First-principles data

compound & space group & system & functional & remark & result \\
\hline
Ga4In4SeTe7 & Pm & Si dopant on a Ga site (site 2 of 4), 1/8 substitution & HSE06+D3(BJ) & - & calculated widest gap near the Fermi level 0.334 eV; calculated gap between filled and empty levels 0.000 eV \\
RbHS & R3m & (11-20) surface plane, 15.5 Å thin film & optB86b-vdW & doubtful: it includes the strain energy of another functional's geometry & surface energy 0.28 J/m² \\
Al9Ni2 & P21/c & neutral Al monovacancy (site 5 of 5), aluminum-rich, 44 atoms/cell & r2SCAN meta-GGA & - & defect formation energy 1.09 eV \\
NiSr4S6 & R-3c & - & r2SCAN meta-GGA & - & mean electron mass 0.66 electron masses \\
BaSr3O4 & Pm-3m & As substituting for O (next to 6 Sr), 1 in 16 & DFT (PBEsol) & doubtful: differences from other cells or methods may come from unequal k-meshes, smearings or other settings & largest spin moment on one atom 0.476 μB \\
In8Sr & I4/mmm & (100) surface plane, 19.6 Å thin film & PET-OMAD-S (machine-learned potential) & doubtful: the cells may differ in a second way, such as a distortion that only some of them made, so their differences needn't come from the stated change & surface energy 0.46 J/m² \\
Pt5NiP & P4/mmm & Fe substituting for Ni, 1 in 4 & r2SCAN meta-GGA & doubtful: the cells may be in different spin or electronic states, so their differences needn't come from the stated change & net spin moment of the cell 10.46 μB \\
InZrSeS & R3m & - & r2SCAN+SOC & - & density of states within about 0.2 eV of the Fermi level 0.468 states/eV per atom; mean Fermi velocity 4.646 10⁵ m/s \\
InAl2NAs2 & Cm & - & r2SCAN meta-GGA & - & shortest distance between two atoms 1.888 Å \\
Sr4Ca3Zn2 & C2/m & (010) surface, 6.3 Å film & HSE06 hybrid DFT & - & calculated band gap 0.00 eV \\
PbCaLi2Cl6 & R3 & neutral antisite Pb on the Li sublattice (site 2 of 2), cell size N_atoms = 30 & HSE06 hybrid DFT & - & calculated widest gap near the Fermi level 2.565 eV; calculated gap between filled and empty levels 1.391 eV; net spin moment of the cell 1 μB; largest spin moment on one atom 0.262 μB \\
RhNbO4 & P2/c & (001) surface, 5.1 Å film & HISS & - & calculated smallest direct gap 3.272 eV \\